DFT results

Calculations on the reaction Si-CH3 + H2O → Si-OH + CH4 of one molecule with one Si-CH3 bond in hydrogenated amorphous SiC with 42 atomic percent hydrogen (simulated as Si40C44H60) (for cleavage of one typical Si–C bond of length 1.89 Å, Si center bound to 4 C, departing C bound to 3 H and 1 Si, angles at C of 104°, 109° and 122° to the bond) with rev-vdW-DF2 on r2SCAN+rVV10 geometries (remark: not checked against measurements; the glass is a bond-switching model) yield an energy of the unreacted molecule adjacent to the bond vs. the isolated molecule and guest-free glass of -0.36 eV.

With r2SCAN on r2SCAN+rVV10 geometries, we obtain for a C atom (bonded to 3 H and C; one of 6 alike) of gaseous bis(tert-butyl)tellurium (Te(tBu)2) (isolated molecule) a Bader atomic charge q(C) in the electronic ground state of 0.04 e, a net Bader charge of the core-ionized carbon atom, core-hole charge included of -1.09 e and a highest minus lowest initial-state C 1s core-level shift (CLS) among like atoms of 0.10 eV.

With hybrid DFT (HSE06), we obtain for a F-on-O substitution in hafnon (HfSiO4) (charge 0, spin 1/2, about Cs symmetry, nucleus: O with 1 Si at 1.62 Å and 2 Hf at 2.10 to 2.30 Å, 1.62 Å from the atom with the most spin, mean of 2 alike) (remark: this charge is never the stable one; the sign means little, as η is near 1) a C_Q(¹⁷O) of 2.93 MHz and an electric field gradient asymmetry parameter of 0.91.

Calculations on scandium ruthenium carbide (Sc3RuC4) [Immm, orthorhombic] (r2SCAN-relaxed structure, a < b < c) with r2SCAN + SOC + Boltzmann transport with a constant mean free path (remark: the same calculation in r2SCAN missed its lab check; the lattice has imaginary phonons at 295 K in one or more functionals; the mean Hall coefficient's sign depends on the scattering that is assumed; so anisotropic that a polycrystal's value can lie far from the mean) yield an apparent carrier concentration from the magnitude of the mean Hall coefficient at 295 K of 2.65 ×10²² cm⁻³ and a Hall mobility μ_H at 295 K per nanometer of mean free path of 0.945 cm2/V·s.

With HSE06//r2SCAN+rVV10, we obtain for amorphous HfO2 with 6.7 F per nm² (remark: one small patch, and a learned potential made the glass; the surface is metastable, as it has a lower form; a thin slab's edges, which may be those of its other face) an E_V relative to E_vac of -7.78 eV and a CBM vs. vacuum of -2.33 eV.

With ωB97M-V//ωB97X-D3(BJ), we obtain for the gas-phase insertion MoO2Br2 + SiH2 → MoO2(SiH2Br)Br (remark: this method missed its lab check on activation energies) a TS enthalpy at 298 K relative to separated reactants (singlet pathway, step 2 of 2) of -159.8 kJ/mol.

With r2SCAN + SOC, we obtain for C14 ScOs2 (remark: not checked against measurements) a ballistic conductance per unit area across the (0001) plane of 0.808 ×10¹⁵ S/m², a ballistic conductance per unit area across the (10-10) plane of 0.417 ×10¹⁵ S/m², a ballistic conductance per unit area across the (11-20) plane of 0.423 ×10¹⁵ S/m², a ballistic conductance per unit area across the (10-11) plane of 0.588 ×10¹⁵ S/m² and an average Sharvin conductance per unit area over all plane orientations of 0.609 ×10¹⁵ S/m².

With optB88-vdW//rev-vdW-DF2, we obtain for an adlayer of iPr-amd on Ni-terminated δ-Ni2Si(100) (axes b < a < c) (1.57 nm² cell, iPr-amd: N,N'-diisopropylacetamidinate) (remark: not checked against measurements) a ΔE_f per adsorbate at θ = 0.6 nm⁻² (ref. CH4(g), NH3(g), H2(g)) of 4.75 eV, a ΔE_f per adsorbate at θ = 1.3 nm⁻² (ref. CH4(g), NH3(g), H2(g)) of 4.79 eV and a ΔE_f per adsorbate at θ = 1.9 nm⁻² (ref. CH4(g), NH3(g), H2(g)) of 5.09 eV.

With r2SCAN-D4//ωB97X-D3(BJ), we obtain for electron-impact polar dissociation of Zn(SiH3) gas to SiH3⁻ + Zn⁺ (remark: not checked against measurements) a thermodynamic threshold (T = 0 K) of 8.85 eV.

Calculations on the reaction P=O + HF → P(F)-OH of one molecule with one P=O bond in P2O5-SiO2 glass with an atomic ratio Si:P of 8:1 (model composition Si32P4O74) (at one 1.46 Å bond picked as typical, with the attacked P bonded to 4 O, and the double bond's O to 1 P, in the product) with r2SCAN+rVV10 (remark: the glass is a bond-switching model) yield a distance from the attacked P to the double bond's O of 1.60 Å, a P–F distance (attacked atom to the molecule's F) of 1.67 Å, a distance between the F of the molecule and the transferred H of 2.09 Å and a distance from the double bond's O to the transferred H of 0.97 Å.

Calculations on gaseous Bi(SH) (name: (sulfanyl)bismuth) with ωB97M-V//ωB97X-D3(BJ) (remark: the singlet is spin-contaminated, so the true gap is probably about twice this) yield a relative electronic energy of the singlet (triplet = 0) of 0.19 eV.

With transition-state theory on rev-vdW-DF2//r2SCAN+rVV10, we obtain for the reaction N-H* + MoO2(acac)2 → N-MoO2(acac)* + Hacac (MoO2(acac)2 = bis(acetylacetonato)dioxomolybdenum) at a full inhibitor layer of acetic acid (bound by AcOH + NH2* → C2H3O2* + NH3; 4.3 per nm²), less one molecule per cell, on a-Si3N4 surface bearing 4.3 NH2 groups and 4.3 NH groups per nm² (at a gas pressure of 10 Pa, in a 1.16 nm² simulation cell) (remark: not checked against measurements; crowded by its periodic images; its edge-sharing tetrahedra may be unusually reactive; one patch of a glass that a learned potential made; the slab has a lower form; with estimated vibrations) a log10 of the net rate per site in s⁻¹ at 150 °C, ignoring competing reactions of -11.4, a log10 of the net rate per site in s⁻¹ at 250 °C, ignoring competing reactions of -10.0 and a log10 of the net rate per site in s⁻¹ at 350 °C, ignoring competing reactions of -9.0.

Calculations on a free-standing 1.31 nm diameter [111] nanowire of Au [Fm-3m] (55 atoms per repeat) with DFT (r2SCAN) yield a mean relative bond-length change Δd/d_0 on relaxing the ideal bulk-truncated structure of -0.7 % and a max. NW cross-sectional width (nucleus to nucleus) of 11.6 Å.

Calculations on the first intermediate in the aqueous cleavage of the Si-N bond of SiF3-NHSiH3 (a cluster model of silicon nitride) by water (helped by HF) (3 further explicit waters, etchant at 1 mol/L, associative path; at this point: adduct) with B3LYP-D4/C-PCM yield a silicon–nitrogen separation along the bond to the leaving group of 1.728 Å, a Si-O bond length (entering group) of 1.747 Å and an angle between the newly bound group and the leaving group at the reaction center of 120 degrees.

Calculations on an adlayer of N(CH3)3 on Pt(111) (1.29 nm² cell) with rev-vdW-DF2 yield a work function at a coverage of 3.1 per nm² of 3.29 eV and a mean net charge per adsorbate from Bader analysis, coverage 3.1 per nm² of 0.13 e.

With DFT (r2SCAN), we obtain for an O atom (bonded to 4 Zn at 1.92 to 2.03 Å) in amorphous In-Ga-Zn oxide (In:Ga:Zn = 5:1:3) (defect-free, quenched sample 4) (remark: such values missed their lab check; a learned potential made the glass) a ¹⁷O quadrupole coupling constant (C_Q) of 1.66 MHz and a quadrupolar asymmetry parameter η_Q of 0.40.

Calculations on gaseous Fe(allyl) (name: (allyl)iron) with binary-encounter-Bethe (BEB) theory on Hartree-Fock orbitals with an ωB97M-V threshold (remark: not checked against measurements; Hartree-Fock's electronic state may differ from DFT's; a ground state's spin is unsure) yield a total ionization cross section at an incident electron energy of 8 eV of 0.490 Å², a total ionization cross section at an incident electron energy of 10 eV of 1.43 Å², a total ionization cross section at an incident electron energy of 12 eV of 2.26 Å², a total ionization cross section at an incident electron energy of 15 eV of 3.42 Å², a total ionization cross section at an incident electron energy of 20 eV of 5.52 Å² and a total ionization cross section at an incident electron energy of 30 eV of 8.48 Å².

With optB88-vdW//rev-vdW-DF2, we obtain for CH4 adsorbed on the Ru(10-15) surface (remark: the same calculation in rev-vdW-DF2 missed its lab check) an adsorption energy (negative values indicate binding) of -0.31 eV.

Calculations on As in place of one Mo atom 0.6 Å below the Si-terminated Mo3Si(110) surface (As relaxes off the site) with RPBE on rescaled rev-vdW-DF2 geometries (remark: the same calculation in rev-vdW-DF2 missed its lab check on pure metals) yield a substitutional incorporation energy (As source: gaseous AsH3 minus 3/2 H2, Mo sink: crystalline Mo) of 0.25 eV and an energy of segregation from the corresponding site 4.1 Å deep to this site (negative if favorable) of -1.17 eV.

Calculations on N-decorated O vacancy near the interface of amorphous HfO2 on amorphous In2O3 (depth in a-HfO2 = 5.4 Å, relative to interface 1) with DFT (r2SCAN) (remark: one site in one model; a metastable level in HSE06; the same calculation in HSE06 missed its lab check) yield an E_t − E_v (0/-1), a-In2O3 of 0.60 eV.

With rev-vdW-DF2, we obtain for SiI3 on the silicon-terminated (021) surface of C49-phase TiSi2 (lattice parameters a < c < b) (remark: this method missed its lab check; the surface itself rearranges; an adsorbate has partly split; some starts fell apart, so it may be short-lived) a formation energy referenced to gas-phase HI, SiH4 and H2 of -3.37 eV.

With ωB97M-V//r2SCAN+rVV10, we obtain for the reaction [C6H5N]H* + Hf(NMe2)4 → [C6H5N]Hf(NMe2)3* + HNMe2 (Hf(NMe2)4 = tetrakis(dimethylamido)hafnium) at a full inhibitor layer of aniline (bound by aniline + OH* → C6H6N* + H2O; 3.9 per nm²) on amorphous Ta2O5 surface bearing 4.7 OH groups per nm² (1.27 nm² periodic slab model) (remark: not checked against measurements; from a constrained structure, not a true saddle; one patch of a glass that a learned potential made; the slab has a lower form) an energy of the transition state with respect to the separated reactants of 0.21 eV and a surface reaction barrier starting from the adsorbed state of 1.08 eV.

With HSE06 on r2SCAN geometries, we obtain for a Ga atom (with a share of the trapped electrons; neighbours O at 1.85, 1.85 and 1.87 Å; nearest metal Zn at 2.55 Å; 1.63 Å from the defect) at an O vacancy (charge 0; the missing O was bonded to 1 Ga and 2 Zn; nearest metals Zn at 1.4 Å, Zn at 1.6 Å, Ga at 1.6 Å, Zn at 3.5 Å and Ga at 3.6 Å) in a-InGaZnO4 at a low density of 5.24 g/cm³ (remark: such values missed their lab check; a learned potential made the glass) a ⁷¹Ga QCC (C_Q) of 9.9 MHz and a quadrupolar asymmetry parameter η_Q of 0.38.

With ωB97M-V//ωB97X-D3(BJ), we obtain for the gas-phase dissociative ionization e⁻ + Mo(NtBu)2(OH)2 → Mo(NtBu)(OH)2⁺ + NtBu + 2 e⁻ (remark: not checked against measurements) a thermodynamic threshold (T = 0 K) of 11.17 eV.

Calculations on the aqueous conversion of [Cu(C6H5O7)(H2O)]²⁻ (roughly tetrahedral, singlet, ligand bound by 1 alcohol OH and 2 carboxyl O, protonated at coordinated alcohol O) to [Cu(C6H5O7)(H2O)2]²⁻ (tetrahedral, singlet, ligand bound by 1 alcohol OH and 1 carboxyl O, protonated at coordinated alcohol O) (balanced by liquid water; ligand, in any protonation state: citrate) with ωB97M-V/SMD//B3LYP-D4 with no outer waters (remark: not checked against measurements) yield a standard Gibbs free energy change at 25 °C of 10.1 kJ/mol.

Calculations on thermal ALD of Ir on Ir(111) from IrH(CO)4, then O2 (doses: 10 Pa for 2 s then 100 Pa for 10 s, with 5 s purges) with a mean-field microkinetic model on r2SCAN+rVV10//rev-vdW-DF2 (worse than guessing on published processes) (remark: this model missed its lab check; the model has no sink for the precursor's carbon, so any that stays limits growth) yield a minimum ALD-window substrate temperature (50–400 °C scanned) of 50 °C.

Calculations on La on Al's site at the intrinsic stacking fault on (111) in Al [Fm-3m] (relative to its site in the bulk) with r2SCAN (VASP) (remark: not checked against measurements) yield an E_seg (hexagonal stacking, 1.2 Å from the fault midplane) of -0.482 eV, a site energy at 3.5 Å from the fault center (cubic stacking) of -0.259 eV, a site energy at 5.8 Å from the fault center (cubic stacking) of 0.019 eV and a site energy at 10.4 Å from the fault center (cubic stacking) of -0.005 eV.

With a collision-limit estimate on ωB97M(2)//PBE0-D3(BJ), we obtain for the gas-phase reaction Ge(NMe2)(OH)3 → Ge(NMe2)(OH)2 + OH (remark: not checked against measurements) a log10 k_∞ (s⁻¹), upper bound, 200 °C of -30.0, a log10 k_∞ (s⁻¹), upper bound, 300 °C of -21.6 and a log10 k_∞ (s⁻¹), upper bound, 400 °C of -15.7.

Calculations on one Fe atom on free-standing monolayer 1T-SnS2 with two S vacancies, one in each face and as close as they can be (where it lands) with r2SCAN+rVV10 yield a Bader charge of Fe of 0.47 e, a Hirshfeld-partitioned spin magnetization on Fe of 2.13 μB, a total spin moment of the cell of 2 μB, a minimum Fe–S separation of 2.19 Å and a minimum Fe–Sn separation of 2.46 Å.

With ωB97X-D3(BJ), we obtain for gaseous Nb(OEt)3 (name: triethoxoniobium) a central atom–ligand distance d(Nb–O) of 1.855 Å and a θ(O–Nb–O) of 120 degrees.

With r2SCAN+rVV10, we obtain for the removal of one surface atom as Cu(g) on N-covered Cu(100) at a coverage of 15.8 N atoms/nm², starting from the clean surface (in-plane supercell area: 1.01 nm2) (remark: not checked against measurements; a rebuilt layer, which a real surface needn't reach; an upper bound) a lowest-energy removal cost among the sites examined, any ligands taken off the surface of 4.87 eV.

With r2SCAN+rVV10, we obtain for pseudomorphic Mo on Ru(0001) (3 monolayers) a work function Φ of 5.30 eV, a shortest distance between the first layer and substrate Ru atoms of 2.69 Å, an average Bader charge of the first-layer atoms of 0.23 e, an absolute Hirshfeld spin moment per atom of the top layer of 0.00 μB and a surface d-band center vs. E_F, top layer of -0.01 eV.